Simulation summary

Crystal	System	Method	Remark	ΔEB(Sb 3d) relative to the perfect crystal [eV]
GaSb	(Ga_Sb + v_Sb) complex, charge -1, atom: Sb with 4 Ga at 2.65 to 2.68 Å, 4.3 Å from the defect	HSE06 ΔSCF on r2SCAN geometries	such values missed their lab check, which had only other elements; one k-point can split like atoms by about 0.3 eV	-0.31